Calculations on trigonal Ba₃SrFe₂S₉ in P3m1 with WC (remark: not the ground state) yield a net magnetic moment of 0.00 μB/atom.